First-principles data

[AM05] orthorhombic Hf8S2SeTe (Imm2) (remark: doubtful: it includes the strain energy of another functional's geometry): E_mix (ref. Hf4SeS and Hf4TeS, both P-6m2) = 13.74 meV/atom